Calculated properties

Ir₃Cu overlayer on Ir(111) (+1% strain, 250 °C)
functional: RPBE
d-band centre position Ed: -1.92 eV
minimum energy change for swapping with a second-layer atom: 0.23 eV
adsorption energy per adsorbed CO: -1.91 eV

SnAlLiSe₄ (I4̄), (121) surface plane
functional: r2SCAN+rVV10
remark: may be polar
surface energy per unit area: 0.60 J m⁻²

AlTlS₂ (C2/c)
functional: HSE06 hybrid DFT
cell volume per atom: 28.0 Å3/atom

Si: the Si(001) surface with 1 C, 3 O and 2 H added, structure ecd5b0
functional: r2SCAN meta-GGA
net change in energy since the start: -5.92 eV

Ag₂Th (P6/mmm), (101̄1) surface plane
functional: DFT (PBE)
workfunction: 3.56 eV

H–Si–NH–Si(O)–H dimer under −1% strain
functional: Quantum ESPRESSO (PBE, equivalent core)
N(1s) core-electron binding energy shift: -0.33 eV

RhNdGe₃ (I4mm), (100) surface plane
functional: RPBE
DFT-RPBE adsorption energy E_ads of C: 3.17 eV
CH₃ adsorption energy (RPBE): 0.92 eV
energy of adsorption of C minus that of CH₃ using the Hammer–Hansen–Nørskov revised PBE (RPBE) functional: 2.25 eV

Bi₂Np (P2₁/m)
functional: r2SCAN meta-GGA
ρ_calc: 11.85 g/cm3
energy above the convex hull of competing phases: -51 meV per atom
cohesion energy: 3.49 eV/atom
D(EF): 0.51 per eV per atom

Hg₂Rh (P4/mmm)
functional: DFT (PBE)
ρ_calc: 12.70 g/cm3
cohesion energy: 2.04 eV/atom
D(EF): 0.35 per eV per atom

diamond (111) with mixed Cl/F/H termination (1/3 ML each) under +1.5% strain
functional: HSE06 hybrid DFT
IE: 6.77 eV
electron affinity (E_vac − EC): 1.56 eV

Cl–Si₄–H structure stretched by 1.5% at a 2D electron density of 16×10¹² cm⁻²
functional: VASP (PBE, rigid bands)
Stark contribution to the band-gap shift: 16 meV
capacitance-equivalent thickness t_CET: 1.62 nm

10^17.7 cm⁻³ Al-doped 4H-SiC from growth at 1600 °C and anion share 1
functional: HSE06 defect energies in mass action
log₁₀ of the hole density in cm⁻³: 16.84
dopant chemical potential relative to saturation: -1.23 eV